[r2SCAN] Y6Al5InO18 (Cm): average distance from In to its 5 nearest neighbors = 2.137 Å, average distance from Al to its 5 nearest neighbors = 1.911 Å